With PET-OMat-S (machine-learned potential), we obtain for AgCuSb2 [Pm] (remark: doubtful) an energy of mixing from AgSb and CuSb in the Cmcm structure of 29.73 meV/atom.